Computed values

At the r2SCAN+rVV10 level, an adatom of Ni on free-standing monolayer 2H-WSe2 (remark: not checked against measurements) shows a binding energy of the free neutral atom to the sheet (positive if bound) of 2.60 eV.
According to harmonic transition-state theory on r2SCAN+rVV10//rev-vdW-DF2, the reaction CHNH* → CH* + NH* on N-terminated ε-TaN(10-11) (remark: the same calculation in rev-vdW-DF2 missed its lab check on barriers) has a log10 k_fwd (s⁻¹) at 200 °C of -4.8, a log10 k_fwd (s⁻¹) at 300 °C of -1.6, a log10 k_fwd (s⁻¹) at 400 °C of 0.7 and a 300 °C reverse rate constant per site at unit coverages, log10(k/s⁻¹) of -10.4.